We ran r2SCAN on Zr₄NiPd (space group P4/mcc) and found that its formation energy is -0.39 eV per atom.
We ran r2SCAN on La₂AlGe₂ (space group C2/m) and found that its formation energy is -0.82 eV per atom.
We ran r2SCAN on In₂Ga₂Ge (space group P4/mbm) and found that its formation energy is 0.17 eV per atom.
We ran r²SCAN+rVV10 on Cs₂Br₃Cl₆ (space group C2/c) and found that its formation energy is -0.94 eV per atom.
When RaMn(PO₄)₂ (space group C2/m) is calculated with r²SCAN+U, the formation energy is -2.61 eV per atom.
When CaFeP (space group P4/nmm) is calculated with r²SCAN+rVV10, the formation energy is -0.79 eV per atom.
When spinel Li₂NiGe₃O₈ is calculated with r²SCAN+U, the formation energy is -1.99 eV per atom.
When SrCuNpS₃ (space group Cmcm) is calculated with r2SCAN, the formation energy is -1.82 eV per atom.
When CrNi₁₂Ge₃ (space group P4/mmm) is calculated with r2SCAN, the formation energy is -0.17 eV per atom.
We ran r²SCAN+rVV10 on K₂As₂Se₃S (space group P1) and found that its formation energy is -0.70 eV per atom.
We ran r²SCAN+rVV10 on AgAuSb₄ (space group P2₁/c) and found that its formation energy is 0.04 eV per atom.
We ran r2SCAN on ThPaO₄ (space group R3̄m) and found that its formation energy is -4.00 eV per atom.
When SnBi (space group C2/m) is calculated with r²SCAN+rVV10, the formation energy is 0.09 eV per atom.
We ran r2SCAN on Ba₂MgAl (space group Cmcm) and found that its formation energy is -0.17 eV per atom.
When NbFeRuPt (space group Pmmm) is calculated with r2SCAN, the formation energy is -0.37 eV per atom.
When Sr₂Rh₄InSb₃ (space group P4̄m2) is calculated with r2SCAN, the formation energy is -0.76 eV per atom.
When NbRhIn (space group Immm) is calculated with r2SCAN, the formation energy is -0.35 eV per atom.
We ran r2SCAN on Ti₂Pd₃In₂ (space group R3̄m) and found that its formation energy is -0.49 eV per atom.
When Tl₅ScSe₄ (space group C2/m) is calculated with r²SCAN+rVV10, the formation energy is -0.81 eV per atom.
We ran r2SCAN on K3CaMg2F9 (space group P-3m1) and found that its formation energy is -3.61 eV per atom.
When Cs₃Na₂I₃Cl₂ (space group I4/mmm) is calculated with r²SCAN+rVV10, the formation energy is -1.87 eV per atom.
We ran r2SCAN on Sc₂IrSi (space group Amm2) and found that its formation energy is -0.92 eV per atom.
We ran r2SCAN on MnNi₉Zn₂ (space group P4/mmm) and found that its formation energy is -0.13 eV per atom.
When Sc2Zn3Ga4 (space group Cmce) is calculated with r2SCAN, the formation energy is -0.38 eV per atom.